{"formula": "Sr- and W-codoped o-HfO2 (Pca2₁), Sr at 3.12% and W at 3.12% of the cation sublattice", "case": "fully relaxed, single Hf30SrWO64 SQS", "xc": "r2SCAN+rVV10", "effective coordination number of Sr": 6.8, "mean bond length of Sr [Å]": 2.375, "effective coordination number of Hf": 6.7, "mean bond length of Hf [Å]": 2.130, "effective coordination number of W": 6.3, "mean bond length of W [Å]": 1.973}